First-principles data

amorphous InGaZnO4 of low density (5.24 g/cm³), In atom (bonded to 5 O; 3.80 Å from the defect) at interstitial H (charge -1; as H on metal; nearest metals In at 1.8 Å, In at 1.9 Å, Zn at 2.8 Å, Zn at 3.0 Å and Zn at 3.3 Å) / HSE06 on r2SCAN geometries (remark: such values missed their lab check, which had only other elements; a learned potential made the glass; usually not the lowest form at this charge; includes a lasting rearrangement of the glass; the sign means little, as η is near 1) / ¹¹⁵In NMR quadrupolar coupling parameter C_Q -261 MHz